r2SCAN + spin-orbit coupling gives monoclinic Na4P4O12·4H2O (P2_1/c, no. 14) a r2SCAN-calculated gap including spin-orbit effects of 6.01 eV. r2SCAN + spin-orbit coupling predicts that Sc2SnTe4 (C2/m, no. 12) has a r2SCAN-calculated gap including spin-orbit effects of 0.00 eV. r2SCAN + spin-orbit coupling gives K6Ti2O7 (P21/c) a r2SCAN-calculated gap including spin-orbit effects of 4.12 eV. r2SCAN + spin-orbit coupling predicts that C10H15N3O4 (Pc, no. 7) has a r2SCAN-calculated gap including spin-orbit effects of 1.96 eV. r2SCAN + spin-orbit coupling gives AsBr5Ca4 (C2/m, no. 12) a r2SCAN-calculated gap including spin-orbit effects of 2.17 eV. r2SCAN + spin-orbit coupling predicts that BaSn2O3 (C2/c) has a r2SCAN-calculated gap including spin-orbit effects of 1.37 eV. r2SCAN + spin-orbit coupling gives C4H6O6 (2,3-dihydroxybutanedioic acid) (P2_1, no. 4) a r2SCAN-calculated gap including spin-orbit effects of 4.76 eV. r2SCAN + spin-orbit coupling predicts that CeCs2O8P2 (P-3m1, no. 164) has a r2SCAN-calculated gap including spin-orbit effects of 1.65 eV.